| formula | space group | case | method | γ_surf [J/m^2] |
|---|---|---|---|---|
| TiW7 | P4/mmm | (100) surface | r2SCAN meta-GGA | 3.38 |